{"compound": "(1-102) face of alpha-phase Al2O3, hydroxylated to 4.1 terminally bound and 4.1 bridge-bonded OH per nm²", "system": "C atom (in C2H5S; bonded to 3 H and C) of reacted EtSH (split into C2H5S (on Al) and H (on O)), adsorbate coverage of 0.82 per nm²", "method": "HSE06 ΔSCF on r2SCAN+rVV10 geometries", "remark": "its lab check passed, but had no case like this; other products may be lower", "core-level C 1s binding energy (from the vacuum level of the adsorbate-free surface, calibrated to one measured line) [eV]": 289.81}
{"compound": "bare Ge(100), with buckled dimers (p(2×2))", "system": "C atom (in C5H5Mg; bonded to H, 2 C and Mg; one of 5 alike) of the adsorbed product of the step MgCp2 → Mg(C5H5)* + C5H5*, coverage 0.78 per nm²", "method": "HSE06 ΔSCF on r2SCAN+rVV10 geometries", "remark": "its lab check passed, but had no case like this; the product may have lower forms", "core-level C 1s binding energy (from the vacuum level of the adsorbate-free surface, calibrated to one measured line) [eV]": 288.99}
{"compound": "pristine Cu(100)", "system": "C atom (bonded to 3 H and C) of intact adsorbed EtSH, adsorbate coverage of 0.99 per nm²", "method": "RPBE ΔSCF on r2SCAN+rVV10 geometries", "remark": "its lab check passed, but had no case like this; the hole is probably overscreened in this small cell", "core-level C 1s binding energy (from the Fermi level, calibrated to one measured line) [eV]": 285.59}
{"compound": "bare Rh(111)", "system": "C atom (bonded to 2 C, and to 2 Rh of the surface) of intact adsorbed dicobalt hexacarbonyl tert-butylacetylene, coverage 1.01 per nm²", "method": "r2SCAN ΔSCF on r2SCAN+rVV10 geometries", "remark": "its lab check passed, but had no case like this; partly dissociated, with a bond stretched by over 18%; at best metastable, as a reacted form is lower", "core-level C 1s binding energy (from the Fermi level, calibrated to one measured line) [eV]": 283.62}
{"compound": "bare β-Si3N4 (0001) surface", "system": "C atom (bonded to 3 H and N; one of 6 alike) of intact adsorbed HfCp(NMe2)3, adsorbate coverage of 0.67 per nm²", "method": "r2SCAN ΔSCF on r2SCAN+rVV10 geometries", "remark": "its lab check passed, but had no case like this; the surface is metastable, as it has a lower form; partly dissociated, with a bond stretched by over 18%; at best metastable, as a reacted form is lower", "core-level C 1s binding energy (from the vacuum level of the adsorbate-free surface, calibrated to one measured line) [eV]": 291.15}
{"compound": "bare θ-TaN(0001), ending in Ta", "system": "C atom (in C2H6Si; bonded to 3 H and Si, and to Ta of the surface) of reacted SiMe3Cl (split into C2H6Si (on Ta), CH3 (on Ta) and Cl (on Ta)), adsorbate coverage of 1.12 per nm²", "method": "r2SCAN ΔSCF on r2SCAN+rVV10 geometries", "remark": "its lab check passed, but had no case like this; the surface is metastable, as it has a lower form; other products may be lower", "core-level C 1s binding energy (from the Fermi level, calibrated to one measured line) [eV]": 283.79}
{"compound": "pristine Al(111)", "system": "C atom (in CH3; bonded to 3 H, and to Al of the surface) of the adsorbed product of the step AlMe3 → AlMe2* + Me*, adsorbate coverage of 0.91 per nm²", "method": "r2SCAN ΔSCF on r2SCAN+rVV10 geometries", "remark": "its lab check passed, but had no case like this; the product may have lower forms", "core-level C 1s binding energy (from the Fermi level, calibrated to one measured line) [eV]": 283.09}
{"compound": "pristine Ru(0001)", "system": "C atom (bonded to 3 H and C; one of 12 alike) of intact adsorbed Hf(OtBu)4, adsorbate coverage of 0.63 per nm²", "method": "r2SCAN ΔSCF on r2SCAN+rVV10 geometries", "remark": "its lab check passed, but had no case like this", "core-level C 1s binding energy (from the Fermi level, calibrated to one measured line) [eV]": 284.41}
{"compound": "(101) face of alpha-cristobalite SiO2 carrying 4.9 hydroxyls per square nanometre as single silanols", "system": "C atom (in C4H11N2Sb; bonded to 3 H and N; C-N 1.45 Å) of the adsorbed product of the step O-Sb(NMe2)2* + H → O-Sb(NMe2)(NMeCH2)* + H2 (earlier: Sb(NMe2)3 binds at O-H and loses NMe2 as HNMe2), adsorbate coverage of 0.61 per nm²", "method": "PBEsol ΔSCF on r2SCAN+rVV10 geometries", "remark": "its lab check passed, but had no case like this; the product may have lower forms; less sure, as electrons probably drifted into a level that the hole pulls down", "core-level C 1s binding energy (from the vacuum level of the adsorbate-free surface, calibrated to one measured line) [eV]": 291.95}
{"compound": "hydroxylated monoclinic HfO2(-111), with 2.3 terminal OH and 2.3 bridging OH per nm²", "system": "C atom (in C12H29N3Ta; bonded to 2 H, N and C; one of 4 alike) of the adsorbed product of the step O-H* + Ta(NtBu)(NEt2)3 → O-Ta(NtBu)(NEt2)2* + HNEt2, coverage 0.76 per nm²", "method": "r2SCAN ΔSCF on r2SCAN+rVV10 geometries", "remark": "its lab check passed, but had no case like this; the product may have lower forms", "core-level C 1s binding energy (from the vacuum level of the adsorbate-free surface, calibrated to one measured line) [eV]": 290.38}
{"compound": "TiN(111) with a complete NH monolayer at the would-be N positions", "system": "C atom (bonded to H and 2 C) of intact adsorbed hexafluoroacetylacetone (enol), adsorbate coverage of 1.08 per nm²", "method": "r2SCAN ΔSCF on r2SCAN+rVV10 geometries", "remark": "its lab check passed, but had no case like this; an idealized termination; a bond of the surface opens", "core-level C 1s binding energy (from the Fermi level, calibrated to one measured line) [eV]": 284.99}
{"compound": "hydroxylated cubic bixbyite In2O3(111) (3.4 bridging OH/nm²)", "system": "C atom (bonded to H and 2 O, and to O of the surface) of intact adsorbed HCOOH, adsorbate coverage of 0.56 per nm²", "method": "r2SCAN ΔSCF on r2SCAN+rVV10 geometries", "remark": "at best metastable, as a reacted form is lower", "core-level C 1s binding energy (from the vacuum level of the adsorbate-free surface, calibrated to one measured line) [eV]": 292.91}
{"compound": "pristine Ir(111)", "system": "C atom (bonded to H, 2 C and Co, and to Ir of the surface) of intact adsorbed CoCp2, adsorbate coverage of 0.98 per nm²", "method": "RPBE ΔSCF on r2SCAN+rVV10 geometries", "remark": "its lab check passed, but had no case like this; partly dissociated, with a bond stretched by over 18%; may be in another magnetic state", "core-level C 1s binding energy (from the Fermi level, calibrated to one measured line) [eV]": 284.13}
{"compound": "hydroxylated monoclinic ZrO2(-111) surface (4.5 bridging OH/nm²)", "system": "C atom (in C12H10Co2O6; bonded to O and Co; one of 5 alike) of reacted dicobalt hexacarbonyl tert-butylacetylene (rearranged), adsorbate coverage of 0.75 per nm²", "method": "PBEsol ΔSCF on r2SCAN+rVV10 geometries", "remark": "its lab check passed, but had no case like this; other products may be lower; less sure, as electrons probably drifted into a level that the hole pulls down", "core-level C 1s binding energy (from the vacuum level of the adsorbate-free surface, calibrated to one measured line) [eV]": 292.33}
{"compound": "pristine Pt(111)", "system": "C atom (in C9H15Pt; bonded to H, 2 C and Pt, and to Pt of the surface; one of 2 alike) of the adsorbed product of the step Pt(MeCp)Me3 → C9H15Pt* + H* (Pt(MeCp)Me3 dissociates at a C-H bond of the ring's methyl), adsorbate coverage of 0.94 per nm²", "method": "r2SCAN ΔSCF on r2SCAN+rVV10 geometries", "remark": "its lab check passed, but had no case like this; the program warned about the relaxation's electronic state; the product may have lower forms", "core-level C 1s binding energy (from the Fermi level, calibrated to one measured line) [eV]": 284.47}
{"compound": "bare AlN (10-10) substrate", "system": "C atom (in C4H10Al; bonded to 2 H, C and Al) of reacted AlEt3 (split into C4H10Al (on Al and N) and C2H5 (on Al)), adsorbate coverage of 1.08 per nm²", "method": "r2SCAN ΔSCF on r2SCAN+rVV10 geometries", "remark": "its lab check passed, but had no case like this; other products may be lower", "core-level C 1s binding energy (from the vacuum level of the adsorbate-free surface, calibrated to one measured line) [eV]": 289.05}
{"compound": "bare, unpassivated (101) surface of the anatase polymorph of TiO2", "system": "C atom (bonded to H and 3 F) of intact adsorbed CHF3, adsorbate coverage of 0.86 per nm²", "method": "r2SCAN ΔSCF on r2SCAN+rVV10 geometries", "remark": "its lab check passed, but had no case like this", "core-level C 1s binding energy (from the vacuum level of the adsorbate-free surface, calibrated to one measured line) [eV]": 297.79}
{"compound": "hydroxylated wurtzite ZnO(10-10) bearing terminal OH, bridging OH and H2O at 3.0, 3.0 and 3.0 per nm² respectively", "system": "C atom (in C5H5Mg; bonded to H, 2 C and Mg; one of 5 alike) of the adsorbed product of the step O-H* + MgCp2 → O-Mg(C5H5)* + CpH, adsorbate coverage of 0.75 per nm²", "method": "HSE06 ΔSCF on r2SCAN+rVV10 geometries", "remark": "its lab check passed, but had no case like this; the product may have lower forms", "core-level C 1s binding energy (from the vacuum level of the adsorbate-free surface, calibrated to one measured line) [eV]": 288.36}